We ran r2SCAN meta-GGA on Na-In co-doped wurtzite ZnO with 16.7% Na and 16.7% In on the cation sites (fully relaxed, single Zn$_{32}$Na$_{8}$In$_{8}$O$_{48}$ SQS, single domain) (remark: not checked against measurements; the gap is narrow, which makes responses unsure) and found that its 33 component of the piezoelectric stress tensor e is 1.54 C m⁻², its 31 component of the piezoelectric stress tensor e is -0.61 C m⁻², its 15 component of the piezoelectric stress tensor e is -0.49 C m⁻² and its clamped-film piezoelectric coefficient e$_{31}$,f is -1.61 C m⁻².

We ran DFT (PBEsol) on polar orthorhombic (Pca21) Hf0.25Zr0.75O2 with Y on 6.25% of the cation sites and compensating vacancies on 1.56% of the O sites (stress-free, one quasi-random Zr23Hf7Y2O63 cell, single domain, axis 1 the long one and 3 along the polarization as counted from fluorite) (remark: not checked against measurements) and found that its 33 component of the piezoelectric stress tensor e is -1.36 C m⁻², its 31 component of the piezoelectric stress tensor e is -1.20 C m⁻², its 32 component of the piezoelectric stress tensor e is -1.58 C m⁻², its 15 component of the piezoelectric stress tensor e is -0.18 C m⁻² and its 24 component of the piezoelectric stress tensor e is 0.71 C m⁻².

We ran DFT-LDA on (Mg, Zr)-codoped wurtzite AlN (25% and 25% of cation sites, respectively) with alternating doped and undoped basal planes (Al$_{24}$Mg$_{12}$Zr$_{12}$N$_{48}$ supercell, zero stress, monodomain) (remark: not checked against measurements) and found that its 33 component of the piezoelectric stress tensor e is 2.38 C m⁻², its 31 component of the piezoelectric stress tensor e is -0.58 C m⁻², its 15 component of the piezoelectric stress tensor e is -0.44 C m⁻² and its clamped-film piezoelectric coefficient e$_{31}$,f is -2.21 C m⁻².

When polar orthorhombic (Pca21) Hf0.75Zr0.25O2 with Gd on 6.25% of the cation sites and compensating vacancies on 1.56% of the O sites (stress-free, one quasi-random Hf23Zr7Gd2O63 cell, single domain, axis 1 the long one and 3 along the polarization as counted from fluorite) is calculated with HSE06 hybrid DFT (remark: not checked against measurements), the 33 component of the piezoelectric stress tensor e is -1.25 C m⁻², the 31 component of the piezoelectric stress tensor e is -1.65 C m⁻², the 32 component of the piezoelectric stress tensor e is -1.44 C m⁻², the 15 component of the piezoelectric stress tensor e is -0.28 C m⁻² and the 24 component of the piezoelectric stress tensor e is 0.54 C m⁻².

When Hf$_{0.5}$Zr$_{0.5}$O$_{2}$ (polar orthorhombic, No. 29) doped with Al on 6.25% of cation sites and Cl on 3.12% of anion sites (zero stress, single Hf$_{15}$Zr$_{15}$Al$_{2}$O$_{62}$Cl$_{2}$ SQS, single domain, axis 1 ∥ long axis, axis 3 ∥ P (fluorite reference)) is calculated with r2SCAN meta-GGA (remark: not checked against measurements), the 33 component of the piezoelectric stress tensor e is -1.87 C m⁻², the 31 component of the piezoelectric stress tensor e is -3.08 C m⁻², the 32 component of the piezoelectric stress tensor e is -2.14 C m⁻², the 15 component of the piezoelectric stress tensor e is -0.56 C m⁻² and the 24 component of the piezoelectric stress tensor e is 0.41 C m⁻².

We ran r2SCAN meta-GGA on ferroelectric orthorhombic HfO$_{2}$ (space group Pca21) with 1.56% of the anion sites occupied by Se (no applied stress, Hf$_{32}$O$_{63}$Se model cell, single-domain crystal, axis convention: 1 the longest axis, 3 parallel to P on the fluorite-referenced branch) (remark: not checked against measurements) and found that its 33 component of the piezoelectric stress tensor e is -1.35 C m⁻², its 31 component of the piezoelectric stress tensor e is -1.86 C m⁻², its 32 component of the piezoelectric stress tensor e is -1.52 C m⁻², its 15 component of the piezoelectric stress tensor e is -0.31 C m⁻² and its 24 component of the piezoelectric stress tensor e is 0.67 C m⁻².

When wurtzite ZnS with 33.3% Cd on the cation sublattice (fully relaxed, single Zn$_{32}$Cd$_{16}$S$_{48}$ SQS, single domain) is calculated with DFT-LDA (remark: not checked against measurements), the 33 component of the piezoelectric stress tensor e is 0.30 C m⁻², the 31 component of the piezoelectric stress tensor e is -0.21 C m⁻², the 15 component of the piezoelectric stress tensor e is -0.14 C m⁻² and the clamped-film piezoelectric coefficient e$_{31}$,f is -0.32 C m⁻².

When polar Pca2₁ Hf$_{0.5}$Zr$_{0.5}$O$_{2}$ with cation-site fractions of 6.25% Sc and 6.25% P (zero stress, single Hf$_{14}$Zr$_{14}$Sc$_{2}$P$_{2}$O$_{64}$ SQS, single domain, axis 1 ∥ long axis, axis 3 ∥ P (fluorite reference)) is calculated with DFT-LDA (remark: not checked against measurements; linear only in small strains; functionals disagree widely), the 33 component of the piezoelectric stress tensor e is -0.70 C m⁻².

When lanthanum-substituted HfO$_{2}$ in the ferroelectric o-phase (Pca21) with a cation doping level of 6.25%, a compensating vacancy concentration of 1.56% of O sites and sequential dopant filling of adjacent (001) cation layers (no applied stress, Hf$_{30}$La$_{2}$O$_{63}$ model cell, single-domain crystal, axis convention: 1 the longest axis, 3 parallel to P on the fluorite-referenced branch) is calculated with r2SCAN+rVV10 (remark: not checked against measurements), the 33 component of the piezoelectric stress tensor e is -1.53 C m⁻², the 31 component of the piezoelectric stress tensor e is -1.63 C m⁻², the 32 component of the piezoelectric stress tensor e is -1.57 C m⁻², the 15 component of the piezoelectric stress tensor e is -0.25 C m⁻² and the 24 component of the piezoelectric stress tensor e is 0.64 C m⁻².

We ran r2SCAN+rVV10 on HfO$_{2}$ in the polar orthorhombic Pca2_1 structure with La replacing 12.5% and Si replacing 6.25% of the cations, charge-balanced by vacancies on 3.12% of the O sites (zero stress, single Hf$_{26}$La$_{4}$Si$_{2}$O$_{62}$ SQS, single domain, axis 1 ∥ long axis, axis 3 ∥ P (fluorite reference)) (remark: not checked against measurements) and found that its 33 component of the piezoelectric stress tensor e is -0.65 C m⁻², its 31 component of the piezoelectric stress tensor e is -0.46 C m⁻², its 32 component of the piezoelectric stress tensor e is -0.36 C m⁻², its 15 component of the piezoelectric stress tensor e is 0.55 C m⁻² and its 24 component of the piezoelectric stress tensor e is 1.38 C m⁻².

We ran r2SCAN+rVV10 on K-substituted polar orthorhombic Hf$_{0.5}$Zr$_{0.5}$O$_{2}$ with K on 6.25% of cation sites and 4.69% of the O sites vacant to compensate it (zero stress, single Hf$_{15}$Zr$_{15}$K$_{2}$O$_{61}$ SQS, single domain, axis 1 ∥ long axis, axis 3 ∥ P (fluorite reference)) (remark: not checked against measurements; a more distorted form of the stress-free polar phase is lower) and found that its 33 component of the piezoelectric stress tensor e is -1.19 C m⁻², its 31 component of the piezoelectric stress tensor e is -1.21 C m⁻², its 32 component of the piezoelectric stress tensor e is -1.68 C m⁻², its 15 component of the piezoelectric stress tensor e is -0.20 C m⁻² and its 24 component of the piezoelectric stress tensor e is 0.47 C m⁻².

When polar Pca2₁ HfO$_{2}$ with cation-site fractions of 6.25% Sr and 12.5% Nb (zero stress, single Hf$_{26}$Nb$_{4}$Sr$_{2}$O$_{64}$ SQS, single domain, axis 1 ∥ long axis, axis 3 ∥ P (fluorite reference)) is calculated with HSE06 hybrid DFT (remark: not checked against measurements), the 33 component of the piezoelectric stress tensor e is -1.38 C m⁻², the 31 component of the piezoelectric stress tensor e is -3.05 C m⁻², the 32 component of the piezoelectric stress tensor e is -1.99 C m⁻², the 15 component of the piezoelectric stress tensor e is -0.35 C m⁻² and the 24 component of the piezoelectric stress tensor e is 0.67 C m⁻².

When HfO$_{2}$ in the polar orthorhombic Pca2_1 structure with Y replacing 12.5% and Ge replacing 6.25% of the cations, charge-balanced by vacancies on 3.12% of the O sites (zero stress, single Hf$_{26}$Y$_{4}$Ge$_{2}$O$_{62}$ SQS, single domain, axis 1 ∥ long axis, axis 3 ∥ P (fluorite reference)) is calculated with r2SCAN meta-GGA (remark: not checked against measurements; functionals disagree widely), the 33 component of the piezoelectric stress tensor e is -0.90 C m⁻².

When polar Pca2₁ HfO$_{2}$ with cation-site fractions of 3.12% Sr and 3.12% Mo (zero stress, single Hf$_{30}$SrMoO$_{64}$ SQS, single domain, axis 1 ∥ long axis, axis 3 ∥ P (fluorite reference)) is calculated with HSE06 hybrid DFT (remark: not checked against measurements), the 33 component of the piezoelectric stress tensor e is -1.75 C m⁻², the 31 component of the piezoelectric stress tensor e is -3.25 C m⁻², the 32 component of the piezoelectric stress tensor e is -1.88 C m⁻², the 15 component of the piezoelectric stress tensor e is -0.49 C m⁻² and the 24 component of the piezoelectric stress tensor e is 0.55 C m⁻².

When polar Pca2₁ ZrO$_{2}$ with cation-site fractions of 6.25% Sr and 6.25% W (zero stress, single Zr$_{28}$Sr$_{2}$W$_{2}$O$_{64}$ SQS, single domain, axis 1 ∥ long axis, axis 3 ∥ P (fluorite reference)) is calculated with HSE06 hybrid DFT (remark: not checked against measurements), the 33 component of the piezoelectric stress tensor e is -1.87 C m⁻², the 31 component of the piezoelectric stress tensor e is -3.01 C m⁻², the 32 component of the piezoelectric stress tensor e is -2.19 C m⁻², the 15 component of the piezoelectric stress tensor e is -0.45 C m⁻² and the 24 component of the piezoelectric stress tensor e is 0.64 C m⁻².

We ran r2SCAN+rVV10 on polar Pca2₁ ZrO$_{2}$ with cation-site fractions of 12.5% La and 6.25% Mo (zero stress, single Zr$_{26}$La$_{4}$Mo$_{2}$O$_{64}$ SQS, single domain, axis 1 ∥ long axis, axis 3 ∥ P (fluorite reference)) (remark: not checked against measurements) and found that its 33 component of the piezoelectric stress tensor e is -2.16 C m⁻², its 31 component of the piezoelectric stress tensor e is -2.32 C m⁻², its 32 component of the piezoelectric stress tensor e is -1.67 C m⁻², its 15 component of the piezoelectric stress tensor e is -0.18 C m⁻² and its 24 component of the piezoelectric stress tensor e is 0.76 C m⁻².